First-principles data

(NO2)B2F7 in C2/c, no. 15 by HSE06 → computed lowest direct bandgap 6.25 eV
AZTS (Ag2ZnSnS4) in Pm, no. 6 by r²SCAN+rVV10 → crystal density 5.35 g/cc, energy relative to competing phases 76 meV atom⁻¹, cohesion energy 3.39 eV per atom; vs experiment: Ag2ZnSnS4 (pirquitasite, I-4): density = 4.822 g/cm³ (calculated from X-ray cell, X-ray diffraction)